Calculations on cubic Ge3P4 (P-43m, #215) with r²SCANh yield a magnetization M of 0.00 μB per atom.
Calculations on orthorhombic Y3As2Te (Immm, #71) with DFT (r2SCAN) yield a magnetization M of 0.00 μB per atom.
Calculations on orthorhombic ScNiCu (Pnma, #62) with DFT (r2SCAN) yield a magnetization M of 0.00 μB per atom.
With r²SCAN+rVV10, we obtain for orthorhombic Sr6Sb3O (Cmc21, #36) (remark: the magnetic order is undecided) a magnetization M of 0.07 μB per atom.
Calculations on InAl2As3 (P3m1) with r²SCANh yield a magnetization M of 0.00 μB per atom.
Calculations on tetragonal Rb4OCl2 (I-42d, #122) with r²SCAN+rVV10 yield a magnetization M of 0.00 μB per atom.
Calculations on orthorhombic BaZr2O5 (Pnma, #62) with r²SCANh yield a magnetization M of 0.00 μB per atom.
Calculations on orthorhombic Y2Se2S (Immm, #71) with DFT (r2SCAN) yield a magnetization M of 0.00 μB per atom.
Calculations on Sc3As2Te (I4/mmm) with DFT (r2SCAN) yield a magnetization M of 0.00 μB per atom.
Calculations on cubic Fe9Co7 (Pm-3m, #221) with DFT (r2SCAN) yield a magnetization M of 2.41 μB per atom.
With DFT (r2SCAN), we obtain for monoclinic Sc5Se2 (C2/c, #15) a magnetization M of 0.00 μB per atom.
Calculations on HfNb2C2 (Immm) with DFT (r2SCAN) yield a magnetization M of 0.00 μB per atom.
Calculations on orthorhombic AgTa3O8 (Ibam, #72) with DFT (r2SCAN) yield a magnetization M of 0.00 μB per atom.
Calculations on tetragonal YAgCr2O8 (I-4, #82) with DFT (r2SCAN) yield a magnetization M of 0.00 μB per atom.
With r²SCAN+U, we obtain for monoclinic Na2CuP2O7 (C2/c, #15) a magnetization M of 0.00 μB per atom.
With optB86b-vdW, we obtain for chalcopyrite-type BeSiP2 a magnetization M of 0.00 μB per atom.